| Formula | Symmetry | Case | Theory | Remark | Result |
|---|---|---|---|---|---|
| ordered Ga$_{0.25}$Al$_{0.75}$P | P$\bar{4}$3m | Na substituting for Al (Na$_\text{Al}$), alloy with an ordered atomic arrangement | HSE06 | a charge may not be stable | ε(+/0) − E$_{v}$ 0.37 eV; E$_{c}$ − ε(+/0) 1.94 eV; ε(0/-) − E$_{v}$ 0.58 eV; E$_{c}$ − ε(0/-) 1.73 eV |
| wurtzite gallium nitride | P6$_{3}$mc | B–As defect pair (B$_\text{Ga}$–As$_\text{N}$), M$_{tot}$ = 1 μ_B at q = +1, M$_{tot}$ = 0 μ_B at q = 0 | HISS | this method missed its lab check | ε(+/0) − E$_{v}$ 0.90 eV; E$_{c}$ − ε(+/0) 3.16 eV |